Computed values

ordered LuAl$_{0.5}$Ga$_{0.5}$C [Pm, #6] by r²SCAN (remark: doubtful: two programs disagree under PBEsol) → Ga–neighbour distance averaged over the 2 closest atoms 2.100 Å
ordered MnAl$_{0.75}$Ga$_{2.25}$ [P2/m, #10] by GGA-PBEsol → Ga–neighbour distance averaged over the 2 closest atoms 2.440 Å, Al–neighbour distance averaged over the 2 closest atoms 2.394 Å